Computed values

| Compound | Case | Functional | Remark | Integrated spin density summed over all Al sites [electrons] | Integrated spin density summed over all Ca sites [electrons] | Integrated spin density summed over all N sites [electrons] | Integrated spin density summed over all O sites [electrons] |
|---|---|---|---|---|---|---|---|
| sapphire (aluminium oxide) | Ca_Al-N_O pair, charge +1, spin 1/2, about C1 symmetry | PBEsol on HSE06 geometries | this charge is never the stable one | 0.04 | 0.00 | 0.52 | 0.44 |